Computed values

the aqueous cleavage of the Si-Si bond of SiF3-Si(OH)3 (a cluster model of silicon) by HF, 3 further explicit waters, etchant at 1 mol/L, associative path; r²SCAN-D4/SMD//B3LYP-D4 (remark: this method missed its lab check); complexation free energy at 25 °C (reactant complex minus separated reactants) 15.4 kJ mol⁻¹; Gibbs energy of the first transition state relative to the separated reactants (Si-F forms, Si-O forms and H transfer, 25 °C) 44.0 kJ/mol; ΔG for forming the first intermediate, an adduct, from the separate reactants at 25 °C 15.2 kJ mol⁻¹; free energy of the second transition state (Si–Si bond breaking with hydrogen transfer) with respect to the isolated reactants at 25 °C 92.2 kJ mol⁻¹; ΔG(separated reactants → Int2) at 25 °C, with the bond cleaved and a new substituent on the central atom 69.7 kJ mol⁻¹; ΔG$_{PC}$ relative to isolated reactants (T = 25 °C) -127.2 kJ mol⁻¹
Si-C bond-breaking step in wet etching of low-k SiCOH (modeled by the Si(OH)$_{2}$F-CH$_{3}$ cluster) by H$_{3}$PO$_{4}$ in water, associative attack at 1 molar etchant, with 3 more water molecules included explicitly; r²SCAN-D4/SMD//B3LYP-D4 (remark: this method missed its lab check); complexation free energy at 25 °C (reactant complex minus separated reactants) 6.5 kJ mol⁻¹; ΔG$_{TS1}$ relative to the sum of the isolated reactants (Si–O bond making, T = 25 °C) 42.8 kJ mol⁻¹; free energy ΔG of the reaction intermediate referenced to infinitely separated reactants (adduct, 25 °C) 33.1 kJ mol⁻¹; Gibbs free energy change from the separate reactants to transition state 2 (Si–C bond rupture with 2 H transfers) at 25 °C 148.3 kJ mol⁻¹; ΔG$_{PC}$ relative to isolated reactants (T = 25 °C) -73.2 kJ mol⁻¹
Ge-Ge scission by HF$_{2}$⁻(aq) (Ge model cluster: GeH$_{2}$(GeH$_{3}$)-GeH$_{3}$), adduct-free direct pathway, 1 M etchant, 4 added explicit waters; r²SCAN-D4/SMD//B3LYP-D4 (remark: this method missed its lab check); complexation free energy at 25 °C (reactant complex minus separated reactants) 26.6 kJ mol⁻¹; Gibbs free energy change from the separated reactants to the bond-cleaved intermediate bearing a new group on the central atom at 25 °C 138.7 kJ mol⁻¹
aqueous cleavage of the Si-Si bond of Si(OH)3-SiH2CH3 (a cluster model of carbon-doped silicon) by HF, associative attack at 1 molar etchant, with 3 more water molecules included explicitly; r²SCAN-D4/SMD//B3LYP-D4 (remark: this method missed its lab check); complexation free energy at 25 °C (reactant complex minus separated reactants) 12.6 kJ mol⁻¹; ΔG$_{TS1}$ relative to the sum of the isolated reactants (Si–F bond making, T = 25 °C) 53.4 kJ mol⁻¹; free energy ΔG of the reaction intermediate referenced to infinitely separated reactants (adduct, 25 °C) 44.2 kJ mol⁻¹; G(TS2) − G(separated reactants) for Si–Si breaking with 3 H transfers at 25 °C 97.0 kJ mol⁻¹; ΔG$_{PC}$ relative to isolated reactants (T = 25 °C) -113.6 kJ mol⁻¹
aqueous germanium–germanium bond oxidation in the GeH(GeH$_{3}$)$_{2}$–GeH$_{3}$ cluster model of Ge with ClO⁻ as the oxidant, oxidation in a single elementary step, 1 molar etchant, 3 more waters included explicitly; ωB97M-V/SMD//B3LYP-D4 (remark: this method missed its lab check); complexation free energy at 25 °C (reactant complex minus separated reactants) 25.3 kJ mol⁻¹; Gibbs energy of the transition state relative to the separated reactants (2 Ge-O bonds form, Ge-Ge breaks and O-Cl breaks, 25 °C) 123.2 kJ/mol; ΔG$_{PC}$ relative to isolated reactants (T = 25 °C) -293.2 kJ mol⁻¹
aqueous cleavage of the Si-Si bond of SiH-Si at a corner of a ten-atom cage cut from silicon and capped with H, as on a (111) face (a cluster model of silicon) by HF with H3O⁺, 1 M pre-complexed etchant, +3 explicit H2O, direct reaction, no adduct formed; ωB97M-V/C-PCM//B3LYP-D4 (remark: this method missed its lab check); complexation free energy at 25 °C (reactant complex minus separated reactants) 41.5 kJ mol⁻¹; ΔG$_{TS}$ vs. isolated reactants (Si–F formation + Si–Si scission + 3 H transfers, T = 25 °C) 175.8 kJ mol⁻¹; ΔG$_{PC}$ relative to isolated reactants (T = 25 °C) -24.5 kJ mol⁻¹
reaction in which H$_{2}$O$_{2}$ oxidizes the Si-Si bond of the silicon model cluster Si(SiH$_{3}$)F$_{2}$-SiH$_{3}$ in water, 1 M etchant, +6 explicit H2O, multi-step oxidation; ωB97M-V/SMD//B3LYP-D4 (remark: this method missed its lab check); complexation free energy at 25 °C (reactant complex minus separated reactants) 23.8 kJ mol⁻¹; free energy ΔG of the reaction intermediate referenced to infinitely separated reactants (adduct, 25 °C) 29.6 kJ mol⁻¹; Gibbs free energy of TS2 (Si–O bond formation, Si–Si and O–O bond cleavage, 2 H transfers) relative to the separated reactants at 25 °C 64.2 kJ mol⁻¹; ΔG$_{PC}$ relative to isolated reactants (T = 25 °C) -530.1 kJ mol⁻¹
the aqueous cleavage of the Si-O bond of Si(C6H5)(OH)2-OSiH3 (a cluster model of a low-k film or a silane's monolayer) by HF, 3 further explicit waters, etchant at 1 mol/L, associative path; r²SCAN-D4/SMD//B3LYP-D4 (remark: this method missed its lab check); complexation free energy at 25 °C (reactant complex minus separated reactants) 5.1 kJ mol⁻¹; ΔG$_{TS1}$ relative to the sum of the isolated reactants (Si–F bond making, T = 25 °C) 47.3 kJ mol⁻¹; ΔG for forming the first intermediate, an adduct, from the separate reactants at 25 °C 39.0 kJ mol⁻¹; Gibbs free energy change from the separated reactants to the second intermediate, an adduct, at 25 °C 36.6 kJ mol⁻¹; free energy of the third transition state (Si-O bond breaking) with respect to the isolated reactants at 25 °C 41.7 kJ mol⁻¹; ΔG$_{PC}$ relative to isolated reactants (T = 25 °C) 4.6 kJ mol⁻¹